titanium disilicide (TiSi₂) (Fddd, #70), random substitution of silicon by gallium, 2.9 defects per 100 lattice sites, i.e. 4% of the Si sublattice
functional: PBEsol
shortest distance from Ga to the nearest Ga: 2.58 Å
shortest distance from Ga to the nearest Ti: 2.57 Å
shortest distance from Ga to the nearest Si: 2.53 Å
shortest distance from Ti to the nearest Ti: 3.10 Å
shortest distance from Ti to the nearest Si: 2.50 Å
shortest distance from Si to the nearest Si: 2.49 Å